formula & space group & system & measured & method & remark & result \\
\hline
AuCoF₆ & P1̄ & two-dimensional structure, 1 monolayer & - & rMS-RPBEl & - & ionization energy 8.18 eV \\
Mg₂CdHgTe₄ & P3m1 & (112̄0) facet, 9.2-Å-thick slab & - & HISS & - & computed energy gap 2.64 eV \\
stibnite Sb2S3 & Pnma & Hg substituting for Sb (3-fold site), 1 in 16 & undoped Sb2S3 (orthorhombic, Pnma): band gap = 1.7 eV (300 K) & DD-PBE0 & doubtful: the moment doesn't fit the electron count, so bands are partly filled on this k-mesh & computed maximum gap around the Fermi energy 1.335 eV; computed energy gap between occupied and unoccupied states 0.000 eV; total magnetic moment per cell 0.501 Bohr magnetons; max. atomic spin moment ms 0.048 Bohr magnetons \\
Ag₃Cu₇ & R3̄m & - & - & PBEsol & - & formation enthalpy 0.10 eV per atom \\